[ωB97M-V/SMD//B3LYP-D4] AcOOH-mediated oxidation of the silicon model compound Si(OH)₃–SiH(SiH₃)₂ at its Si–Si bond in water, 3 extra explicit H2O, [etchant] = 1 M, multistep oxidation pathway (remark: this method missed its lab check; in ωB97M-V/SMD it lies below a neighboring minimum, so is no barrier from that side): ΔG of TS2 vs. separated reactants (H transfer, 25 °C) = 52.1 kJ mol⁻¹
[LAK on r²SCAN geometries] a-InGaZnO (In:Ga:Zn = 4:2:3), O atom (neighbours In at 2.06 Å (which has 3 O), In at 2.15 Å (6 O), In at 2.18 Å (5 O), In at 2.23 Å (5 O); 4.28 Å from the defect) at an O vacancy holding one H (charge 0; as H on metal; the missing O was bonded to 2 In and 1 Zn; nearest metals Zn at 1.8 Å, In at 1.8 Å, In at 3.3 Å, Ga at 3.5 Å and In at 3.5 Å) (remark: not checked against measurements; a learned potential made the glass; it may ionize in a larger cell; this form is never the stable one in HSE06): one-third of the trace of the ¹⁷O hyperfine tensor = -81.0 MHz, oxygen-17 principal hyperfine parameter A of smallest magnitude = -69.0 MHz, principal value of A(¹⁷O) with the second-largest magnitude = -70.0 MHz, largest-magnitude principal component of the oxygen-17 hyperfine interaction = -104 MHz
[r²SCAN on HSE06 geometries] hexagonal La2O3 (P-3m1), Si on La's site next to interstitial H, charge +1, spin 1/2, about C1 symmetry, nucleus: O with 4 La at 2.32 to 2.43 Å, 4.6 Å from the atom with the most spin (remark: this charge is never the stable one; probably depends on the cell's size): nuclear quadrupole coupling constant of ¹⁷O = 0.92 MHz, N↑ − N↓ in the atom's Voronoi cell = 0.075 electrons
[HSE06] α-quartz germanium dioxide, Al(Ge), charge 0, spin 1/2, about C1 symmetry, nucleus: Al with 4 O at 1.70 to 1.87 Å, part of the defect, 1.87 Å from the atom with the most spin (remark: HSE06, which gave the structure, may spread the hole too far; the isotropic part lacks core polarization): isotropic ²⁷Al HFCC = -23.9 MHz, ²⁷Al anisotropic hyperfine constant b (A∥ = a + 2b) = 0.92 MHz
[r²SCAN+rVV10 + harmonic transition-state theory on rescaled rev-vdW-DF2 geometries and vibrations] inward diffusion of P at the Ru(10-10) surface, 1.4 P atoms/nm², from its most stable site on the surface to that 2.15 to 4.3 Å deep (remark: not checked against measurements; the saddle leads to a state with a displaced host atom): log₁₀[k(200 °C)/s⁻¹] = -49.3, log₁₀[k(300 °C)/s⁻¹] = -38.5, log₁₀[k(400 °C)/s⁻¹] = -30.9
[rev-vdW-DF2] hydrogen transfer from adsorbed PH₃ to the Si-terminated (101̄1) surface of hexagonal MoSi₂ to form adsorbed PH₂ (remark: this method missed its lab check): activation energy from the adsorbed reactant = 0.46 eV, saddle-point energy with respect to the gaseous reactant = -0.55 eV
[HSE06] rhombohedral LaAlO3 (R-3c), Ca on La's site next to a vacancy of O, in its lowest form at each charge (remark: rough, as the host's stress is far from linear; not checked against measurements): change in defect formation energy at -1.5% volumetric strain under hydrostatic deformation, charge state +1, Fermi level at the VBM = -53 meV, change in defect formation energy at +1.5% volumetric strain under hydrostatic deformation, charge state +1, Fermi level at the VBM = 42 meV, change in defect formation energy at +2% biaxial strain in the (001) plane for charge state +1, with the Fermi level at the VBM = 126 meV, strain-induced shift in formation energy for the lowest-energy defect orientation, uniaxial stress along [100], -1% strain, q = +1, E_F = E_VBM = 60 meV, strain-induced shift in formation energy for the lowest-energy defect orientation, uniaxial stress along [100], +1% strain, q = +1, E_F = E_VBM = 34 meV
[all-electron r²SCAN ΔSCF on r²SCAN+rVV10 geometries] gaseous pentacarbonyliron (Fe(CO)5), O atom (bonded to C; the higher in binding energy of 2 such; one of 2 alike), isolated molecular species: ΔBE(O 1s) vs. gas-phase H₂O (reference O bonded to 2 H) = 0.43 eV
[r2SCAN] a-InGaZnO (In:Ga:Zn = 1:2:1), O atom (bonded to 1 In and 2 Ga; 2.82 Å from the defect) at an O vacancy (charge +2; the missing O was bonded to 1 In, 1 Ga and 1 Zn; nearest metals Ga at 1.9 Å, Zn at 2.1 Å, In at 3.0 Å, In at 3.1 Å and In at 3.4 Å) (remark: not checked against measurements; a learned potential made the glass; the structure isn't a minimum in HSE06; includes a lasting rearrangement of the glass; without the cell's charged background, about 0.2 eV higher per unit of positive charge; with the core hole its sign may differ): O 1s binding energy shift in the initial-state approximation, relative to the O mean in the pristine film = 0.73 eV, O 1s BE shift (initial state only, same atom, defective minus pristine) = 0.42 eV
[transition-state theory on rev-vdW-DF2//r²SCAN+rVV10] H-passivated AlN(0001), except at the reaction site, reaction OH* + H* → O* + H2(g) (elimination from an adsorbed fragment; the group's H leaves with the other site's H, and its O atom bonds to that site) at two neighbouring top atoms (Al-OH and Al-H), θ_H = 0.75 ML, cell area 1.00 nm² (remark: not checked against measurements; the surface rearranged as it relaxed): log10 of the rate constant in s⁻¹ from the start of the path at 1100 °C = 10.6, log10 of the rate constant in s⁻¹ from the start of the path at 1350 °C = 10.9, log10 of the rate constant in s⁻¹ from the start of the path at 1600 °C = 11.2
[transition-state theory on RPBE with r²SCAN+rVV10's prefactor] F monomer on Au(100) (remark: the same calculation in r2SCAN+rVV10 missed its lab check on barriers; only a scale, as the barrier is under 3 kT): hopping rate per path in the easiest direction at 400 °C = 3.3e+11 s⁻¹
[rev-vdW-DF2] Si₀.₅Ge₀.₅(100) with OH at each dimer's Si site and H at its Ge site, arranged on alternate sides of the dimer row, band of the bend of GeH bonded to three Si (2 modes per cell) at the reacting site before the step O-H* + MoO2Cl2 → O-MoO2Cl* + HCl, slab model with a cell area of 1.2 nm² (remark: not checked against measurements; one random arrangement of the alloy): IR band intensity per simulation cell (electric field along the surface normal) = 1.1 km/mol
[r2SCAN] a-InGaZnO (In:Ga:Zn = 1:1:2), In atom (bonded to 6 O; 3.54 Å from the defect) at interstitial H (charge -1; as H on metal; nearest metals Zn at 1.6 Å, Zn at 1.9 Å, Ga at 2.5 Å, Zn at 2.6 Å and Ga at 3.0 Å) (remark: not checked against measurements; a learned potential made the glass; usually not the lowest form at this charge; without the cell's charged background, about 0.2 eV higher per unit of positive charge; with the core hole its sign may differ): In 1s binding energy shift in the initial-state approximation, relative to the In mean in the pristine film = 0.00 eV, In 1s BE shift (initial state only, same atom, defective minus pristine) = 0.00 eV
[LAK on r²SCAN geometries] amorphous In-Ga-Zn oxide (In:Ga:Zn = 1:3:6), O atom (bonded to 1 Ga and 2 Zn; 3.54 Å from the defect) at an O vacancy (charge 0; the missing O was bonded to 2 Ga and 1 Zn; nearest metals Ga at 1.5 Å, Ga at 1.6 Å, Zn at 2.4 Å, Ga at 3.3 Å and Zn at 3.5 Å) (remark: such values missed their lab check; a learned potential made the glass): ¹⁷O quadrupole coupling constant (C_Q) = 4.13 MHz
[rev-vdW-DF2] CH₃CH₂CH on Si-terminated Mo₅Si₃(110) (remark: this method missed its lab check): formation energy w.r.t. CH₄(g) + H₂(g) = 1.72 eV
[r2SCAN] an O vacancy near the interface of ZrO2/SiO2 on Si(001), 0.1 Å into the amorphous SiO2 from interface 3, the second interface of SiO2 with ZrO2, at a site bonded to 3 Zr (remark: one site in one model; the same calculation in HSE06 missed its lab check): Fermi energy relative to the Si VBM at which charge states +1 and 0 are equally stable = 0.19 eV
[r2SCAN] GaN (wurtzite), Li content 4.17% and Ta content 4.17% of cation sites, stress-free, Ga₄₄Li₂Ta₂N₄₈ SQS supercell, one configuration, monodomain (remark: the same calculation in r2SCAN+rVV10 missed its lab check): d33 = 3.0 pm/V, d31 = -1.4 pm/V, d15 = -2.8 pm/V, d33,f piezo coefficient of a clamped thin film (c-axis direction) = 2.24 pm/V
[HSE06 on r²SCAN+rVV10 geometries] rock salt AlN with Fe on 4.17% of the cation sites, stress-free, one quasi-random Al46Fe2N48 cell (remark: this method missed its lab check): computed band gap E_g (counting any defect levels) = 2.59 eV
[r2SCAN] Be atom occupying an Nb site in amorphous NbN, averaged over sites (remark: a learned potential made the glass): Be magnetic moment = 0 μ_B, shortest interatomic distance from Be = 1.68 Å
[LAK on r²SCAN geometries] a-InGaZnO (In:Ga:Zn = 3:1:1), O atom (bonded to 2 In, 1 Ga and 1 Zn; 3.57 Å from the defect) at interstitial H (charge -1; as a hydroxyl; nearest metals Zn at 2.6 Å, In at 2.9 Å, In at 2.9 Å, Ga at 3.0 Å and In at 3.1 Å) (remark: such values missed their lab check; a learned potential made the glass; it may ionize in a larger cell; metals trap two of the electrons, and in HSE06 such forms are almost never as stable as charge +1): ¹⁷O quadrupole coupling constant (C_Q) = -2.23 MHz
[r²SCAN+rVV10] bare (110)-oriented tungsten surface, C atom (in C2H6N; bonded to 3 H and N; one of 4 alike) of the adsorbed product of the step Ti(NMe2)3* → Ti(NMe2)2* + NMe2* (earlier: Ti(NMe2)4 dissociates at its bond to NMe2), surface coverage 0.88 nm⁻² (remark: the product may have lower forms): C–H bond length = 1.10 Å, C–N bond length = 1.47 Å, vertical offset Δz from the highest non-H atom of the pre-adsorption surface = 2.7 Å
[r2SCAN] cubic yttrium oxide, N(O)-Si(Y) associate, charge +2, C1 symmetry, local vibrational mode: the 4th highest of 5 (remark: its lab check passed, but had no case like this): Δω_harm (²⁸Si→³⁰Si at defect Si) = -3.4 cm^-1, harmonic ¹⁴N → ¹⁵N isotope shift for the defect N atom = -2.6 cm^-1, change in harmonic vibrational frequency on ¹⁸O labelling of one ¹⁶O lying 1.68 Å from the Si of the defect = -22.4 cm^-1
[HSE06 ΔSCF on r²SCAN+rVV10 geometries] HfO₂ (amorphous, 6.7 surface OH per nm²), F atom (in ClF, which has no bond to the surface; bonded to Cl; accepting an H bond from O) of reacted ClF3 (split into ClF (with no bond to the surface) and 2 × F (on Hf)), surface coverage 0.84 nm⁻² (remark: not checked against measurements; one small patch, and a learned potential made the glass; other products may be lower; less sure, as electrons probably drifted into a level that the hole pulls down): F 1s chemical shift referenced to gas-phase ClF₃, mean of 3 F bonded to Cl = -3.39 eV
[r²SCAN+rVV10] α-AlF3(01-12) with one added AlF3 unit, ligand transfer F* + Al(CH3)3 → CH3* + AlF(CH3)2, which hands CH3 to the added Al atom (originally bonded to 5 F; already with 2 CH3 in place of as many F), 1.92 nm² cell: ZPE correction to E_ads before reaction = 0.01 eV
[r²SCAN+rVV10//rev-vdW-DF2] the reaction NiCp(NO)* → Ni(cyclo[CCHCHCHCH])(NO)* + H* on Si-terminated NiSi2(111) precovered with 7.8 Cl per nm², 1.15 nm² cell (remark: the same calculation in rev-vdW-DF2 missed its lab check on clean surfaces' barriers; an adsorbed state may be short-lived; the surface itself rearranges; the layer rearranges into a higher form than its reference, and a lower one may exist): activation energy from the adsorbed reactant = 2.35 eV
[ωB97M-V//ωB97X-D3(BJ)] the gas-phase abstraction Pt(acac)2 + Cl → Pt(CH3C(O)CHC(CH2)O)(acac) + HCl, acac: acetylacetonate (remark: this method missed its lab check on transition metals' reaction enthalpies): heat of reaction ΔH at 298 K = -35.9 kJ mol⁻¹, reaction Gibbs energy Δ_rG at 100 °C and 1 bar = -47.3 kJ mol⁻¹, reaction Gibbs energy Δ_rG at 200 °C and 1 bar = -50.8 kJ mol⁻¹, reaction Gibbs energy Δ_rG at 300 °C and 1 bar = -54.5 kJ mol⁻¹, reaction Gibbs energy Δ_rG at 400 °C and 1 bar = -58.2 kJ mol⁻¹
[ωB97M-V/C-PCM//B3LYP-D4] the aqueous cleavage of the Si-N bond of SiF3-N(SiH3)2 (a cluster model of silicon nitride) by water, no further explicit waters, etchant at 1 mol/L, associative path (remark: this method missed its lab check): Gibbs energy change ΔG for forming the prereaction complex from the separated reactants at 25 °C = 16.4 kJ mol⁻¹, ΔG‡(TS1) vs. separated reactants (Si–O formation, 25 °C) = 23.4 kJ mol⁻¹, Gibbs free energy of the first intermediate (adduct) relative to the separated reactants at 25 °C = 24.7 kJ mol⁻¹, ΔG of TS2 vs. separated reactants (H transfer, 25 °C) = 115.1 kJ mol⁻¹, ΔG(separated reactants → adduct Int2) at 25 °C = 1.8 kJ mol⁻¹, G(TS3, Si-N breaking) − ΣG(isolated reactants) at 25 °C = 5.1 kJ mol⁻¹
[r2SCAN] low-density amorphous InGaZnO₄ (5.24 g/cm³), In atom (bonded to 4 O; 3.73 Å from the defect) at an O vacancy with one H 4.2 Å away (charge -1; as H on metal; the missing O was bonded to 2 In and 1 Zn; the metals nearest to the vacant site are In at 1.6 Å, In at 1.8 Å, Zn at 2.2 Å, Zn at 2.6 Å and In at 3.4 Å) (remark: not checked against measurements; a learned potential made the glass; metals trap two of the electrons, and in HSE06 such forms are almost never as stable as charge +1; without the cell's charged background, about 0.2 eV higher per unit of positive charge; with the core hole its sign may differ): In 1s binding energy shift in the initial-state approximation, relative to the In mean in the pristine film = 0.30 eV, In 1s BE shift (initial state only, same atom, defective minus pristine) = 0.13 eV
[r2SCAN] amorphous gallium zinc oxide with an atomic Ga:Zn ratio of 2:1, Ga atom (bonded to 4 O; 3.86 Å from the defect) at interstitial H (charge -1; as a hydroxyl; nearest metals Zn at 2.3 Å, Ga at 2.4 Å, Ga at 2.5 Å, Zn at 2.6 Å and Ga at 3.3 Å) (remark: not checked against measurements; a learned potential made the glass; it may ionize in a larger cell; metals trap two of the electrons; without the cell's charged background, about 0.2 eV higher per unit of positive charge; with the core hole its sign may differ): Ga 1s binding energy shift in the initial-state approximation, relative to the Ga mean in the pristine film = 0.36 eV, Ga 1s BE shift (initial state only, same atom, defective minus pristine) = 0.12 eV
[HSE06 on r²SCAN geometries] interstitially incorporated Pd in amorphous Si₃N₄, net charge 0, mean of per-cell minimum-energy sites (remark: not checked against measurements; a learned potential made the glass; the guest binds to a flaw of the glass in some cells; the glass settled further in some cells): solution energy relative to a free Pd atom = -2.08 eV
[RPBE] diffusion of the pair of substitutional O and a vacancy on N sites along the Σ17 (410)[001] symmetric tilt grain boundary in rock-salt TiN (remark: not checked against measurements): segregation energy relative to the same defect in bulk TiN (negative = favourable) = -0.08 eV
[r2SCAN] tungsten mononitride (Pm3̄m), one O atom captured by the N monovacancy, O coordinated by 4 W, vacancy formation energy included, O referenced to O₂ gas and removed N to elemental N (remark: not checked against measurements): solution energy without ZPE correction = -2.19 eV, ZPE-corrected solution energy = -2.15 eV